## Sc₆Ru₅Ag (Immm)
DFT-r2SCAN results
Sc 3d PDOS at EF (states/eV/Sc atom): 0.47
Ru 4d PDOS at EF (states/eV/Ru atom): 0.37
Ag 4d PDOS at EF (states/eV/Ag atom): 0.042